Simulation summary

Q: What does rev-vdW-DF2 give for Ru(CH3NC(CH3)NCH2)(Me-amd) adsorbed on Ru/Si-terminated CsCl-type RuSi(110) (Me-amd: N,N'-dimethylacetamidinate)?
A: The shortest Ru-Si distance (adsorbate Ru, surface Si) is 2.29 angstrom, the shortest Ru-Ru bond length at the adsorbate/surface interface is 2.67 angstrom, the shortest C-Ru distance (adsorbate C, surface Ru) is 2.18 angstrom, the shortest N-Ru distance (adsorbate N, surface Ru) is 2.12 angstrom, the longest Ru-N bond length in the adsorbate is 2.13 angstrom and the longest C-N bond length in the adsorbate is 1.48 angstrom.